Simulation summary

r2SCAN meta-GGA run on amorphous In-Zn oxide (In:Zn = 2:1), Zn atom (bonded to 6 O; to 5 O without the defect; 2.62 Å from the defect) at interstitial H (charge -1; as a hydroxyl; nearest metals Zn at 2.4 Å, Zn at 2.5 Å, Zn at 2.5 Å, Zn at 2.6 Å and In at 3.0 Å) (remark: such values missed their lab check; a learned potential made the glass; it may ionize in a larger cell; metals trap two of the electrons, and in HSE06 such forms are almost never as stable as charge +1) finished: ⁶⁷Zn quadrupole coupling C_Q (eQV_zz/h) = -15.1 MHz, ηQ = 0.53
LAK on r2SCAN geometries run on amorphous In-Ga-Zn oxide (In:Ga:Zn = 1:3:6), Zn atom (bonded to 4 O at 1.91 to 2.00 Å), defect-free, quenched sample 6 (remark: such values missed their lab check; a learned potential made the glass; the sign means little, as η is near 1) finished: ⁶⁷Zn quadrupole coupling C_Q (eQV_zz/h) = -11.9 MHz
HSE06 on r2SCAN geometries run on amorphous oxide with a metal composition of In:Ga:Zn = 1:4:1, Zn atom (bonded to 5 O; 3.02 Å from the defect) at an O vacancy holding one H (charge +1; as H on metal; the missing O was bonded to 2 Ga; nearest metals Ga at 1.8 Å, Ga at 2.4 Å, Zn at 2.7 Å, Ga at 2.9 Å and Zn at 3.0 Å) (remark: such values missed their lab check; a learned potential made the glass; the sign means little, as η is near 1) finished: ⁶⁷Zn quadrupole coupling C_Q (eQV_zz/h) = -12.4 MHz
r2SCAN meta-GGA run on amorphous oxide with a metal composition of In:Ga:Zn = 3:2:1, Zn atom (bonded to 4 O; 3.68 Å from the defect) at interstitial H (charge -1; as a hydroxyl; nearest metals In at 2.6 Å, Ga at 2.6 Å, In at 2.6 Å, In at 2.6 Å and Ga at 2.9 Å) (remark: such values missed their lab check; a learned potential made the glass; it may ionize in a larger cell; metals trap two of the electrons, and in HSE06 such forms are almost never as stable as charge +1) finished: ⁶⁷Zn quadrupole coupling C_Q (eQV_zz/h) = 18.4 MHz, ηQ = 0.31